{"formula": "bare ruthenium(0001)", "case": "(benzene)(1,3-cyclohexadiene)ruthenium adsorbed on a full inhibitor layer of aniline (bound by aniline → C6H6N* + ½ H2; 1.9 per nm²), 1.57 nm² surface unit cell, gas-phase pressure of 10 Pa", "xc": "transition-state theory on optB88-vdW//r2SCAN+rVV10", "remark": "not checked against measurements; with estimated vibrations", "log10 of the equilibrium fractional coverage by the intact molecule, ignoring reactions (250 °C)": -4.2}
{"formula": "bare tungsten(110)", "case": "tris(dimethylamino)silane adsorbed on a full inhibitor layer of aniline (bound by aniline → C6H6N* + ½ H2; 2.0 per nm²), 1.48 nm² surface unit cell, gas-phase pressure of 10 Pa", "xc": "transition-state theory on r2SCAN+rVV10", "remark": "not checked against measurements; its electronic state is in doubt; with estimated vibrations", "log10 of the equilibrium fractional coverage by the intact molecule, ignoring reactions (250 °C)": -5.8}
{"formula": "non-crystalline Si3N4 with 4.3 surface NH2 and 4.3 surface NH per square nanometer", "case": "pinacolborane adsorbed, 1.16 nm² surface unit cell, gas-phase pressure of 10 Pa", "xc": "transition-state theory on r2SCAN+rVV10", "remark": "not checked against measurements; one patch of a glass that a learned potential made; the slab has a lower form", "log10 of the equilibrium fractional coverage by the intact molecule, ignoring reactions (250 °C)": -6.0}
{"formula": "bare TiN(100) slab", "case": "(2,4-dimethylpentadienyl)(ethylcyclopentadienyl)ruthenium adsorbed on a full inhibitor layer of aniline (bound by aniline → C6H6N* + ½ H2; 4.5 per nm²), less one molecule per cell,, 1.78 nm² surface unit cell, gas-phase pressure of 10 Pa", "xc": "transition-state theory on rev-vdW-DF2//r2SCAN+rVV10", "remark": "not checked against measurements; its electronic state is in doubt; with estimated vibrations", "log10 of the equilibrium fractional coverage by the intact molecule, ignoring reactions (250 °C)": -9.5}
{"formula": "amorphous SiO2 with 4.1 OH/nm²", "case": "Mo(CO)6 adsorbed on a full inhibitor layer of 1,2,4-triazole (bound by triazole + OH* → C2H2N3* + H2O; 3.4 per nm²), less one molecule per cell,, 1.45 nm² surface unit cell, gas-phase pressure of 10 Pa", "xc": "transition-state theory on HSE06-D3(BJ)//r2SCAN+rVV10", "remark": "not checked against measurements; one patch of a glass that a learned potential made; the slab has a lower form; with estimated vibrations", "log10 of the equilibrium fractional coverage by the intact molecule, ignoring reactions (250 °C)": -6.3}
{"formula": "bare molybdenum(110)", "case": "Mo(CO)6 adsorbed on a full inhibitor layer of methanesulfonic acid (bound by MeSO3H → CH3SO3* + ½ H2; 5.9 per nm²), less one molecule per cell,, 1.54 nm² surface unit cell, gas-phase pressure of 10 Pa", "xc": "transition-state theory on optB88-vdW//r2SCAN+rVV10", "remark": "not checked against measurements; the reference layer relaxed to a lower form; with estimated vibrations", "log10 of the equilibrium fractional coverage by the intact molecule, ignoring reactions (250 °C)": -7.6}
{"formula": "hydroxylated monoclinic ZrO2 (-111) surface with a bridging OH density of 4.5 nm⁻²", "case": "bis(ethylcyclopentadienyl)ruthenium adsorbed on a full inhibitor layer of butanal (bound by butanal + H* → C4H9O*; 3.0 per nm²), 1.33 nm² surface unit cell, gas-phase pressure of 10 Pa", "xc": "transition-state theory on ωB97M-V//r2SCAN+rVV10", "remark": "not checked against measurements; with estimated vibrations", "log10 of the equilibrium fractional coverage by the intact molecule, ignoring reactions (250 °C)": -6.9}
{"formula": "amorphous HfO2 with 6.7 OH/nm²", "case": "benzenethiol adsorbed, 1.19 nm² surface unit cell, gas-phase pressure of 10 Pa", "xc": "transition-state theory on HSE06-D3(BJ)//r2SCAN+rVV10", "remark": "not checked against measurements; one patch of a glass that a learned potential made", "log10 of the equilibrium fractional coverage by the intact molecule, ignoring reactions (250 °C)": -2.2}
{"formula": "bare Cu(111)", "case": "tricarbonyl(trimethylenemethane)ruthenium adsorbed on a full inhibitor layer of pivalic acid (bound by tBuCOOH → C5H9O2* + ½ H2; 3.4 per nm²), less one molecule per cell,, 1.48 nm² cell, gas at 10 Pa", "xc": "transition-state theory on r2SCAN+rVV10", "remark": "not checked against measurements; the inhibitors move aside, over an unknown barrier; with estimated vibrations", "log10 of the equilibrium fractional coverage by the intact molecule, ignoring reactions (250 °C)": -1.9}
{"formula": "clean (001) surface of C54-TiSi2", "case": "bis(tert-butylimido)bis(dimethylamido)molybdenum adsorbed, 1.57 nm² surface unit cell, gas-phase pressure of 10 Pa", "xc": "transition-state theory on rev-vdW-DF2//r2SCAN+rVV10", "remark": "not checked against measurements; includes a rearrangement of the surface; the adsorbed molecule has a nearly broken bond; the slab has a lower form", "log10 of the equilibrium fractional coverage by the intact molecule, ignoring reactions (250 °C)": 0.0}
{"formula": "amorphous Al2O3 with 7.2 OH per nm²", "case": "MoO2Br2 adsorbed, 1.11 nm² cell, gas at 10 Pa", "xc": "transition-state theory on HSE06-D3(BJ)//r2SCAN+rVV10", "remark": "not checked against measurements; includes a surface proton's move; one patch of a glass that a learned potential made; the slab has a lower form", "log10 of the equilibrium fractional coverage by the intact molecule, ignoring reactions (250 °C)": 0.0}